First-principles data

* ordered MgS$_{0.4}$Se$_{0.2}$Te$_{0.4}$ in Cm: PET-OMAD-S (machine-learned potential) Hill-averaged shear modulus G$_{H}$ 13.79 GPa, isotropic Young's modulus in the Voigt–Reuss–Hill (VRH) scheme 37.43 GPa, ν (Hill average) 0.357, speed of sound (longitudinal, polycrystalline) 4.418 km/s, transverse sound velocity v$_{t}$ of the polycrystalline aggregate 2.082 km/s, elastic-constant Debye temperature T$_{D}$ 232.1 K
* antiperovskite Sr3SnO in Pm-3m: DFT-r2SCAN (remark: doubtful: the gap is so narrow that the bands may be crossed or inverted) calculated minimum direct energy gap 0.052 eV
* Hf$_{2}$NbAl in Cmcm: r2SCAN+SOC average DOS within approximately ±0.2 eV of the Fermi level 0.756 states/eV per atom
* Hf$_{2}$InN in R3m: DFT-r2SCAN cell volume per atom 16.7 Å^3/atom
* Ta4B3P in R-3m, on the lattice of Ta4C3P: DFT-PBEsol average DOS within approximately ±0.2 eV of the Fermi level 0.426 states/eV per atom
* TiCoNi$_{2}$Al$_{4}$ in P4/mmm: RPA@r2SCAN formation enthalpy -0.46 eV atom⁻¹
* MgPb$_{2}$Hg$_{2}$Te$_{5}$ in Imm2: PET-OMat-S (machine-learned potential) cell volume per atom 41.0 Å^3/atom
* ordered In$_{0.5}$Ga$_{0.25}$Al$_{0.25}$Sb in Amm2, (001)-plane biaxial strain: -0.5%: DFT-r2SCAN cell volume per atom 31.9 Å^3/atom
* Ca3HfGeO7 in I4mm: vdW-DF-cx m$_{h}$* (harmonic average over directions) 1.323 m0
* NbMoRuCo in F$\bar{4}$3m, uniaxial [111] strain of +1.2%: DFT-r2SCAN (remark: doubtful) cell volume per atom 14.8 Å^3/atom
* Zr$_{2}$MoSiC$_{4}$ in P3m1: PBEsol+SOC calculated bandgap energy 0.00 eV
* Ca$_{2}$TiSnO$_{6}$ in Fm$\bar{3}$m, at the lattice parameters of Pb$_{2}$TiSnO$_{6}$: DFT-r2SCAN ⟨d$_{NN}$⟩ 2.143 Å, ⟨d⟩ from the Ca site to its 12 NNs 2.833 Å
* ordered Al$_{0.5}$In$_{0.5}$S in R3m: DFT (LDA) lowest Γ-point phonon frequency excluding acoustic modes (imaginary reported as negative) 43.24 cm⁻¹
* TaNi4 in I4/m: SOGGA11 formation enthalpy -0.24 eV atom⁻¹
* uranium diantimonide (USb$_{2}$) in P4/nmm, [110] axis strained by +1.5%, remaining dimensions unchanged: DFT-HSE06 net magnetic moment μ 0.00 μB/atom
* cesium tetrafluoroarsenate(III) (CsAsF$_{4}$) in C2: DFT-PBEsol formation enthalpy -2.41 eV atom⁻¹
* YGe2TaO8 in I-4m2: DFT (LDA) calculated bandgap energy 3.52 eV
* BaPdIrSi$_{2}$ in I$\bar{4}$m2: DFT-r2SCAN average DOS within approximately ±0.2 eV of the Fermi level 0.525 states/eV per atom
* Sr$_{4}$Ni$_{3}$PdIn$_{4}$ in Pm: DFT-r2SCAN cell length a 7.528 Å, cell parameter along the b axis 4.511 Å, lattice parameter c 8.373 Å, mass density 6.378 g/cm³, ⟨d$_{NN}$⟩ 2.863 Å, angle β between the conventional lattice vectors a and c 90.40 °
* Ba$_{2}$Pt$_{2}$Pd$_{2}$As$_{3}$ in I$\bar{4}$m2, at the lattice parameters of Ba$_{2}$Pt$_{2}$Pd$_{2}$P$_{3}$: DFT-PBEsol (remark: doubtful) average DOS within approximately ±0.2 eV of the Fermi level 0.404 states/eV per atom
* ZnCoCr3AlSe8 in R3m: MACE-MPA-0 (machine-learned potential) (remark: not the ground state; without LO-TO splitting) ω$_{max}$(Γ) 303 cm⁻¹
* Y$_{2}$Zn$_{2}$Co in Immm, under 15 GPa: PBEsol+DMFT largest paramagnetic-state d-shell local moment at long times 0.102 μB, largest unscreened (instantaneous) d-shell local moment 1.381 μB, QP mass enhancement 1.100
* Sr2Pt6Si in C2/m, +3% uniaxial strain along [100]: MACE-MPA-0 (machine-learned potential) cell volume per atom 19.2 Å^3/atom
* ordered Mg$_{0.5}$Zn$_{0.5}$S$_{0.75}$Se$_{0.25}$ in R3m: SCAN+rVV10 (remark: doubtful: it includes the strain energy of another functional's geometry) formation enthalpy -1.24 eV atom⁻¹
* Ba$_{2}$InSbP in P2$_{1}$/m, under 0.5 GPa: DFT-r2SCAN calculated bandgap energy 0.00 eV
* Rb$_{2}$Sc$_{2}$Bi$_{2}$Se in I4/mmm: SCAN average DOS within approximately ±0.2 eV of the Fermi level 0.221 states/eV per atom
* hexabromodisilane (SiBr$_{3}$) in R$\bar{3}$: vdW-DF2 m$_{h}$* (harmonic average over directions) 1.758 m0, Hill-averaged shear modulus G$_{H}$ 5.35 GPa, isotropic Young's modulus in the Voigt–Reuss–Hill (VRH) scheme 13.93 GPa, c$_{11}$ 24.20 GPa, c$_{12}$ 8.22 GPa
* BaSrAgSb in F$\bar{4}$3m, at the lattice parameters of BaSrAgBi: AM05 (remark: doubtful) calculated minimum direct energy gap 0.607 eV
* Na3AuTe2 in I4132: DFT-r2SCAN electron band mass 0.27 m0
* ilmenite-type zinc metatitanate: WC formation enthalpy -2.59 eV atom⁻¹; vs observed: formation enthalpy -309.1 kcal/mol (298 K)
* LaLuCu$_{2}$O$_{5}$ in Cm, uniaxial [010] strain of +3.6%: PBEsol+DMFT largest paramagnetic-state d-shell local moment at long times 0.405 μB, largest unscreened (instantaneous) d-shell local moment 0.912 μB, QP mass enhancement 1.886
* Ti$_{3}$VCrN$_{5}$ in R3m, (0001)-plane biaxial strain: +2%: DFT-HSE06 calculated bandgap energy 0.00 eV